Calculated properties

vdW-DF2 gives BaSr3Ni2Bi2O12 (P-4m2) (remark: doubtful: it includes the strain energy of another functional's geometry) a mixing energy relative to Ba2NiBiO6 and Sr2NiBiO6 in the Fm-3m structure of 1.931 meV per atom.